First-principles data

Q: What does HSE give for a nearest-neighbor V_Ga–Si_Ga pair in α-GaN (overall spin moment 2 μB when the defect charge is 0, 1 μB when it is -1) (remark: the spin is unsure; such values missed their lab check)?
A: The PL band width W(0 K) for hole capture by the -1 state is 0.33 eV.

Task: estimate the r²SCAN result for a nearest-neighbor Zr_Hf–Zr_Hf pair in monoclinic HfO2 (overall spin moment 0 μB when the defect charge is 0, 1 μB when it is -1) (remark: one charge would lose its carrier to a band; the host also self-traps holes; such values missed their lab check).
Answer: PL band width W(0 K) for hole capture by the -1 state 0.51 eV

Task: estimate the HISS result for the Ti_Al defect in wurtzite AlN (P63mc, No. 186) (overall spin moment 0 μB when the defect charge is +1, 1 μB when it is 0) (remark: such values missed their lab check).
Answer: emission linewidth at 0 K for electron capture by the +1 charge state 0.68 eV and PL band width W(0 K) for hole capture by the 0 state 0.66 eV

Task: estimate the DD-r2SCAN result for a nearest-neighbor H_i–V_Ga pair in monoclinic Ga2O3 (Ga site surrounded by 4 O atoms averaging 1.84 Å away, m_tot(q = -1) = 1 μB, m_tot(q = -2) = 0 μB, q = -2 not in its ground-state configuration) (remark: such values missed their lab check).
Answer: emission linewidth at 0 K for electron capture by the -1 charge state 0.59 eV

Task: estimate the HSE result for a nearest-neighbor V_C–O_C pair in C (Fd-3m, No. 227) (overall spin moment 3 μB when the defect charge is -1, 2 μB when it is -2) (remark: the spin is unsure; a lower electronic state was found; such values missed their lab check).
Answer: PL band width W(0 K) for hole capture by the -2 state 0.31 eV

Task: estimate the HSE result for C on O's site in monoclinic ZrO2 (P21/c) (on the O site with 4 Zr neighbours at a mean 2.21 Å, net spin 1 μB at charge +1 and 0 μB at charge 0, in a metastable form at charge +1) (remark: one charge is never the lowest (negative U); the host also self-traps holes; such values missed their lab check).
Answer: PL band width W(0 K) for hole capture by the 0 state 0.55 eV

Q: What does DD-r2SCAN give for Mo on Si's site in 3C-SiC (F-43m) (net spin 0 μB at charge +2 and 1 μB at charge +1) (remark: such values missed their lab check)?
A: The emission linewidth at 0 K for electron capture by the +2 charge state is 0.41 eV.

Task: estimate the HSE result for Ni on Mg's site in MgO (Fm-3m) (net spin 0 μB at charge +2 and 1 μB at charge +1) (remark: such values missed their lab check).
Answer: emission linewidth at 0 K for electron capture by the +2 charge state 0.75 eV

Task: estimate the DD-r2SCAN result for a copper dopant on a boron site in zinc blende BAs (total magnetic moment 2 μB for q = 0 and 1 μB for q = -1) (remark: the spin is unsure; such values missed their lab check).
Answer: emission linewidth at 0 K for electron capture by the 0 charge state 0.11 eV and PL band width W(0 K) for hole capture by the -1 state 0.10 eV

Q: What does HSE give for the Si_Y defect in cubic Y2O3 (Ia-3, No. 206) (Y site surrounded by 6 O atoms averaging 2.28 Å away, m_tot(q = -1) = 0 μB, m_tot(q = -2) = 1 μB, q = -1 not in its ground-state configuration) (remark: it has rearranged away from the named sites; the host also self-traps holes; such values missed their lab check)?
A: The PL band width W(0 K) for hole capture by the -2 state is 0.50 eV.

Task: estimate the HSE result for the N_O defect in anatase TiO2 (total magnetic moment 1 μB for q = +2 and 0 μB for q = +1, metastable configuration at q = +2) (remark: one charge is never the lowest (negative U); the host also self-traps holes; such values missed their lab check).
Answer: PL band width W(0 K) for hole capture by the +1 state 0.57 eV

Task: estimate the DD-r2SCAN result for the H_i defect in molybdenite (MoS2) (P63/mmc, No. 194) (overall spin moment 1 μB when the defect charge is 0, 0 μB when it is -1) (remark: such values missed their lab check).
Answer: PL band width W(0 K) for hole capture by the -1 state 0.10 eV